monoclinic MoV2TiSi2 (Pm, no. 6) was studied in r2SCAN, where its elastic Debye temperature θD equals 391.8 K.
The (100) surface of GaTaO4 (C2/m) (18.0 Å film) was studied in HSE03, where its calculated smallest direct gap equals 3.212 eV.
cubic MnV3 (Fm-3m, no. 225) was studied in PBEsol, where its calculated electronic band gap equals 0.00 eV.
Within r2SCAN+rVV10, the (10-10) face of hexagonal NiScMg (P-62m, no. 189) (18.2 Å thick) is found to have a surface energy γ of 1.41 J/m^2.
Rh substituting for Ti in ilmenite NiTiO3 (R-3) (1 in 8) was studied in r2SCAN (remark: not the ground state), where its total spin moment ms of the cell equals 15 Bohr magnetons and its maximum local spin moment equals 1.656 Bohr magnetons.
orthorhombic PdRu3Zr2Si3 (Amm2, no. 38) was studied in HSE12, where its mean density of states in a window of roughly ±0.2 eV centred on EF equals 0.417 states/eV per atom.
Within r2SCAN, a neutral Co self-interstitial (Co(i)) in trigonal CoRhSrO6 (P312, no. 149) (27-site supercell) is found to have a total spin moment ms of the cell of 3.022 Bohr magnetons and a maximum local spin moment of 0.560 Bohr magnetons.
tetragonal SnAgBa (P4/nmm, no. 129) was studied in optB88-vdW, where its mean density of states in a window of roughly ±0.4 eV centred on EF equals 0.684 states/eV per atom.
Within PET-OMAD-S (machine-learned potential), Al6PAs5 (Cm) is found to have an elastic Debye temperature θD of 382.4 K.
An Al substitutional on Ga (AlGa) in cubic Ga2Ti3O (P4132, no. 213) (1-in-8 replacement) was studied in PBEsol, where its substitutional energy equals 0.13 eV.
Within PBEsol, a Mo substitutional on W (MoW) (site 2 of 4) in triclinic Ni3W4 (P1, no. 1) (1-in-16 replacement) is found to have a lattice parameter along the a axis of 2.636 angstrom, a b-axis length of 5.981 angstrom, a lattice parameter c of 6.623 angstrom, a mean dopant–neighbour distance over the 12 closest atoms of 2.678 angstrom and a volume change per atom of -0.150 %.
Within HSE12s, HfTiBr5I (Cm) is found to have a net magnetic moment μ of 0.25 μB/atom.
Ba3ZrTa2O9 (P4/mmm) was studied in HSE06, where its mean density of states in a window of roughly ±0.4 eV centred on EF equals 0.161 states/eV per atom.
Ca4GeTe2S3 (C2) was studied in TPSS, where its ΔEf equals -1.61 eV atom⁻¹.
Within PET-OMAD-S (machine-learned potential), HfSi4Ge2C7 (Cm) is found to have a cell volume per atom of 11.5 Å3/atom.
Within r2SCAN, the (010) surface of RuRhPtAl3 (Amm2) (8.3 Å film) is found to have a mean density of states in a window of roughly ±0.2 eV centred on EF of 0.385 states/eV per atom.
trigonal GaSrNaF6 (P312, no. 149) was studied in r2SCAN, where its ΔEf equals -3.40 eV atom⁻¹.
orthorhombic Sc2S2Te (Immm, no. 71) was studied in MACE-MPA-0 (machine-learned potential) (remark: without LO-TO splitting), where its highest optical phonon frequency at Γ equals 275 cm-1.
A Ga substitutional on Sn (GaSn) (next to 11 Ag and 1 Sn) in monoclinic Sn3Ag8 (C2/m, no. 12) (1-in-9 replacement) was studied in vdW-DF (remark: doubtful: it includes the strain energy of another functional's geometry), where its substitutional energy equals -0.13 eV.
The (0 1 0) face of orthorhombic InTi4 (Immm, no. 71) (3.9 Å thick) was studied in r2SCAN+SOC, where its WF equals 3.62 eV.
A neutral K-site vacancy (VK) (site 2 of 2) in monoclinic ScYK2Te4 (P2/m, no. 10) (32-atom cell, μi = μi(pure element)) was studied in HSE06 (remark: doubtful: it includes the strain energy of another functional's geometry), where its defect formation enthalpy ΔHf equals 2.79 eV.
The (100) surface of Sn5SSe4 (I4/mmm) (8.4 Å film) was studied in PBEsol, where its E_vac − E_VBM equals 4.58 eV.
monoclinic Sn2Pb6Te5S3 (Cm, no. 8) was studied in PET-MAD-S 1.6 (machine-learned potential), where its Γ-point frequency of the computational cell's topmost phonon branch equals 224.4 cm-1.
The (1 0 1) face of tetragonal Ni4W (I4/m, no. 87) (9.0 Å thick) was studied in HSE06 (remark: doubtful: it includes the strain energy of another functional's geometry), where its surface energy γ equals 2.97 J/m^2.
Within LDA, tetragonal SnVTi (I4/mmm, no. 139) (remark: doubtful: it includes the strain energy of another functional's geometry) is found to have a ΔEf of -0.18 eV atom⁻¹.
A neutral Cu interstitial in Ga8Te3Se5 (Pm) (32-atom cell, from the pure elements) was studied in r2SCAN+D3(BJ) (remark: doubtful), where its defect formation enthalpy ΔHf equals 1.91 eV.
tetragonal NiVBaAs2 (I-4m2, no. 119) was studied in r2SCAN, where its lattice parameter along the a axis equals 4.014 angstrom and its lattice parameter c equals 13.18 angstrom.
A neutral Al-site vacancy (VAl) (site 5 of 7) in rhombohedral Al7P5As2 (R3m, no. 160) (56-site supercell) was studied in LDA (remark: doubtful: the moment doesn't fit the electron count, so bands are partly filled on this k-mesh), where its total spin moment ms of the cell equals 1.196 Bohr magnetons and its maximum local spin moment equals 0.548 Bohr magnetons.
Within SevenNet-l3i5 (machine-learned potential), a neutral Si self-interstitial (Si(i)) in tetragonal SnSi2As4 (P-42m, no. 111) (28-atom cell, μi = μi(pure element)) (remark: doubtful) is found to have a defect formation enthalpy ΔHf of 1.24 eV.
The (110) surface of WRu3CoSi5 (P4mm) (8.2 Å film) was studied in r2SCAN (remark: doubtful: the k-mesh, or the interpolation on it, may be too coarse), where its WF equals 4.82 eV.
The (001) surface of CrIr2 (Cmcm) (10.6 Å film) was studied in r2SCAN, where its mean density of states in a window of roughly ±0.2 eV centred on EF equals 1.024 states/eV per atom.
Within HSE06, Mg substituting for Ti in La3TiSb5 (P63/mcm) (1 in 4) is found to have a mean density of states in a window of roughly ±0.4 eV centred on EF of 0.283 states/eV per atom.